Formula	Space group	Case	Theory	Result
BeTe (beryllium telluride)	F-43m, No. 216	under uniaxial strain of +1.2% in the [110] direction	GAM	hole mass (harmonic mean over directions) 0.291 m_e; energy relative to the unstrained cell 0.926 meV/atom; uniaxial stress, positive in tension 1.098 GPa
CaV2O6 (calcium metavanadate)	C2/m, No. 12	-1.2% (001) biaxial strain	GGA-PBEsol	energy relative to the unstrained cell 1.373 meV/atom; mean in-plane stress, positive in tension -1.050 GPa
In4N3P	Cc, No. 9	-	r²SCAN	volume 17.8 Å³/atom
USb2 (uranium diantimonide)	P4/nmm, No. 129	under uniaxial strain of +1.5% in the [110] direction, other dimensions fixed	GGA-PBEsol	net magnetic moment 0.00 μB/atom